Computed values

We ran RPBE//r2SCAN+rVV10 on a full inhibitor layer of butyltrihydroxysilane (bound by Si(nBu)(OH)3 → SiC4H11O3* + ½ H2) on bare molybdenum(110) (surface cell area 1.54 nm², 5.2 molecules nm⁻²) (remark: r2SCAN+rVV10 missed its lab check on layers' densities and losses; its electronic state is in doubt) and found that its reaction energy per molecule, averaged over the layer is -0.33 eV.
When a full inhibitor layer of methanethiol (bound by MeSH → CH3S* + ½ H2) on bare TiN(100) (1.78 nm² cell, 6.2 molecules per nm²) is calculated with r2SCAN+rVV10 (remark: this method missed its lab check on layers' densities and losses; its electronic state is in doubt), the reaction energy per molecule, averaged over the layer is -1.19 eV and the reaction energy of putting back the most weakly held molecule is -0.66 eV.
When a full inhibitor layer of pivalic acid (bound by tBuCOOH + OH* → C5H9O2* + H2O) on a-HfO₂ (6.7 OH/nm²) (surface cell area 1.19 nm², 3.3 molecules nm⁻²) is calculated with ωB97M-V//r2SCAN+rVV10 (remark: r2SCAN+rVV10 missed its lab check on layers' densities and losses; one patch of a glass that a learned potential made), the reaction energy per molecule, averaged over the layer is -0.86 eV and the reaction energy of putting back the most weakly held molecule is -0.80 eV.
We ran ωB97M-V//r2SCAN+rVV10 on a full inhibitor layer of FC6H4NH2 (bound by FC6H4NH2 + OH* → C6H5NF* + H2O) on a-Al₂O₃ (7.2 OH/nm²) (surface cell area 1.11 nm², 3.6 molecules nm⁻²) (remark: r2SCAN+rVV10 missed its lab check on layers' densities and losses; one patch of a glass that a learned potential made; the full layer is unfavourable at 200 °C and 100 Pa; the slab has a lower form) and found that its reaction energy per molecule, averaged over the layer is 0.03 eV and its reaction energy of putting back the most weakly held molecule is 0.15 eV.